Calculated properties

Compound  Case  Method  Remark  Result
an extra Ru atom in amorphous SiOCN with 11% H  charge +3, Fermi level at mid-gap, mean over cells' lowest sites  DFT-r2SCAN  not checked against measurements; the glass is a bond-switching model  solution energy referenced to bulk Ru 9.40 eV; incorporation energy relative to an isolated Ru atom 3.13 eV
ZrO<sub>2</sub>:La (monoclinic P21/c, 6.25 cat.% La, compensating V_O at 1.56% of O sites, dopants sequentially filling adjacent cation planes ⊥ polar-phase c axis)  unstrained Zr<sub>30</sub>La<sub>2</sub>O<sub>63</sub> supercell  HSE06 on r2SCAN+rVV10 geometries  not checked against measurements  HOMO energy relative to the polar Pca2_1 phase, anion-aligned -0.02 eV; ΔE<sub>CBM</sub> vs polar Pca21 phase (anion alignment) -0.09 eV
CH2NH2 adsorbed on Si-terminated CoSi2(111)  -  optB88-vdW//rev-vdW-DF2  the same calculation in rev-vdW-DF2 missed its lab check  formation energy relative to CH<sub>4</sub>(g), NH<sub>3</sub>(g) and H<sub>2</sub>(g) 0.82 eV
the reaction Ru(acac)2(CO)2(g) + 8 AlH3(N(CH3)3)(g) → RuAl6(s) + 2 AlH2(acac)(g) + 8 N(CH3)3(g) + 2 CO(g) + 10 H2(g)  acac: acetylacetonate  optB88-vdW//rev-vdW-DF2  this method missed its lab check, putting depositions too far uphill  reaction energy (electronic) -1.27 eV; reaction Gibbs energy at 200 °C with all gaseous species at partial pressures of 1 bar -9.76 eV; reaction Gibbs energy at 300 °C with all gaseous species at partial pressures of 1 bar -11.39 eV; reaction Gibbs energy at 400 °C with all gaseous species at partial pressures of 1 bar -13.02 eV